According to rigid-ion Morse (force field), Ba2ZnO3 (Cmc21) (remark: doubtful) has an arithmetic mean of the Voigt and Reuss shear moduli of 17.73 GPa, a Young's modulus (Voigt–Reuss–Hill average) of 48.15 GPa, a VRH Poisson's ratio of 0.358, a speed of sound (longitudinal, polycrystalline) of 3.769 km/s, a polycrystalline shear wave velocity of 1.773 km/s and a ΘD (elastic) of 222.5 K. At the MACE-MPA-0 (machine-learned potential) level, LaYInCd (F-43m) shows an arithmetic mean of the Voigt and Reuss shear moduli of 21.57 GPa, a Young's modulus (Voigt–Reuss–Hill average) of 56.73 GPa, an elastic modulus C11 of 65.13 GPa, an elastic modulus C12 of 44.00 GPa, an elastic modulus C44 of 34.66 GPa and a VRH Poisson's ratio of 0.315.